DFT results

At the r2SCAN level, orthorhombic Ba4NiZn3 (Pmm2) shows a 5p orbital population per Ba atom (occupied states) of 6.0, a mean energy of the filled barium 5p states measured from the Fermi level of -14.36 eV, a 3d orbital population per Ni atom (occupied states) of 9.2, a mean energy of the filled nickel 3d states measured from the Fermi level of -1.42 eV, a 3d orbital population per Zn atom (occupied states) of 10 and a mean energy of the filled zinc 3d states measured from the Fermi level of -7.37 eV.
At the r2SCAN level, tetragonal MgIr2Ga2 (P4/mbm) (remark: metallic, and in good metals electrons carry most of the heat) shows a Pugh's ductility index (B/G) of 2.89, a longitudinal wave velocity of 4.69 km/s, a transverse speed of sound of 2.28 km/s, an average elastic wave velocity vm of 2.57 km/s, a θD of 308 K and a minimum phonon thermal conductivity of 0.84 W/(m·K).
According to r2SCAN, La2Fe3Co (R-3m) has a width of the hyperbolic frequency range of 0.00 eV and an absorptive part ε2 of the interband dielectric function averaged from 800 to 2500 nm of 44.
At the r²SCAN+rVV10 level, RbTlZnI4 (P21/m) shows a shortest Zn–I bond length of 2.58 Å, a shortest Tl–I bond length of 3.52 Å and a shortest Rb–I bond length of 3.56 Å.
According to r²SCAN+U, KNaNp2Br8 (P-1) has a 3p orbital population per K atom (occupied states) of 6.0, a K 3p-band center vs. VBM (occupied states) of -12.84 eV, a 6d orbital population per Np atom (occupied states) of 1.6, a 5f orbital population per Np atom (occupied states) of 4.2, a Np 5f-band center vs. VBM (occupied states) of -0.50 eV and a 4p orbital population per Br atom (occupied states) of 5.4.
At the r2SCAN level, rhombohedral MgGa2HfO6 (R3) shows a mean Bader atomic volume of magnesium of 4.7 Å³, a mean Bader atomic volume of gallium of 7.2 Å³, a mean Bader atomic volume of hafnium of 10.0 Å³ and a mean Bader atomic volume of oxygen of 12.6 Å³.
According to r²SCAN+rVV10, SrCuAlTe3 (P21/m) has a mean Bader charge on strontium atoms of 1.46 e, a mean Bader charge on copper atoms of 0.11 e, a mean Bader charge on aluminum atoms of 1.93 e and a mean Bader charge on tellurium atoms of -1.17 e.
According to r2SCAN, tetragonal Pd12Sn3Te (P4/mmm) has a width of the hyperbolic frequency range of 0.00 eV and an absorptive part ε2 of the interband dielectric function averaged from 800 to 2500 nm of 44.
At the r2SCAN level, monoclinic Hf2ZrTaN4 (P2/m) shows a ρλ along the worst axis of 9.57 ×10⁻¹⁶ Ω m².
According to r2SCAN, ScHf4Rh5 (P4/mmm) has a 3d orbital population per Sc atom (occupied states) of 1.7, a mean energy of the filled scandium 3d states measured from the Fermi level of -2.79 eV, a 5d orbital population per Hf atom (occupied states) of 2.8, a mean energy of the filled hafnium 5d states measured from the Fermi level of -3.35 eV, a 4d orbital population per Rh atom (occupied states) of 8.3 and a mean energy of the filled rhodium 4d states measured from the Fermi level of -3.38 eV.
At the r2SCAN level, tetragonal Ti6FeCo (I4/mmm) shows a mean Bader charge on titanium atoms of 0.51 e, a mean Bader charge on iron atoms of -1.52 e and a mean Bader charge on cobalt atoms of -1.53 e.
According to r2SCAN, KFePd3O8 (Cm) has a main component Vzz of the EFG tensor at K of 3.29 ×10²¹ V/m², a (Vxx − Vyy)/Vzz at the K site of 0.36, a magnitude of e²qQ/h at the K site of 4.79 MHz, a highest pure quadrupole resonance frequency of potassium of 2.45 MHz, a main component Vzz of the EFG tensor at Fe of -2.34 ×10²¹ V/m² and a (Vxx − Vyy)/Vzz at the Fe site of 0.22.
At the r²SCAN+rVV10 shifted to the HSE06 gap level, monoclinic thorium triselenide (P21/m) shows a refractive index n for 589 nm light polarised normal to (001) of 2.58, a n (E ∥ b, λ = 589 nm) of 2.72 and a refractive index n along [100] at λ = 589 nm of 3.06.
According to r2SCAN, BaPt3Al5 (Cmcm) has a mean Bader charge on barium atoms of 1.34 e, a mean Bader charge on platinum atoms of -3.47 e and a mean Bader charge on aluminum atoms of 1.81 e.
At the r2SCAN level, orthorhombic BaIr4Ge6 (Fmm2) shows an ε2 at 0.5 eV excluding the intraband (Drude) term of 8.5, an ε2 at 0.75 eV excluding the intraband (Drude) term of 7.6, an ε2 at 1 eV excluding the intraband (Drude) term of 11, an ε2 at 1.25 eV excluding the intraband (Drude) term of 9.5, an ε2 at 1.5 eV excluding the intraband (Drude) term of 13 and an ε2 at 2 eV excluding the intraband (Drude) term of 17.
According to r²SCAN+U, triclinic Mg2MnSbO6 (P1) has an elastic constant C44 of 85.1 GPa, an elastic constant C55 of 96.5 GPa, an elastic constant C66 of 98.4 GPa, an elastic constant C14 of 4.3 GPa, an elastic constant C15 of -1.8 GPa and an elastic constant C16 of 16.2 GPa.